According to r2SCAN+SOC, a neutral Pt vacancy in PtCu2Al [I-4m2] (32-atom cell, from the pure elements) has an E_f of 2.42 eV.
According to r2SCAN+rVV10, a neutral O interstitial in ScNiNO [Pmmm] (32-atom cell, from the pure elements) (remark: doubtful: it includes the strain energy of another functional's geometry) has an E_f of 0.68 eV.
At the PET-OMAD-S (machine-learned potential) level, neutral interstitial copper (Cuᵢ) in Ca1 Cu2 Zn2 [#139] (25-atom supercell, elemental reference states) shows an E_f of 0.80 eV.
According to DFT (LDA), a neutral Si-on-Sn antisite in SnSi9 [I-4] (40-atom cell, Sn-rich) (remark: doubtful: it includes the strain energy of another functional's geometry) has an E_f of -0.13 eV.
At the DFT (r2SCAN) level, neutral antisite tantalum on the titanium sublattice (Ta(Ti)) in Nb1 Ru3 Ta1 Ti1 [#99] (24-atom supercell, elemental reference states) shows an E_f of 0.86 eV.
According to DFT (PBEsol), a neutral missing indium atom (v(In)) in Al1 Ga1 In2 N4 [#38] (32-atom supercell, elemental reference states) has an E_f of 6.02 eV.
According to rev-vdW-DF2, a neutral S vacancy (site 3 of 7) in W3SnS7Se [P3m1] (36-atom cell, from the pure elements) (remark: doubtful: it includes the strain energy of another functional's geometry) has an E_f of -1.36 eV.
At the vdW-DF3-opt2 level, neutral antisite antimony on the palladium sublattice (Sb(Pd)) (site 2 of 5) in Pd12 Sb1 Sc3 [#123] (32-atom supercell, elemental reference states) (remark: doubtful: it includes the strain energy of another functional's geometry) shows an E_f of 2.09 eV.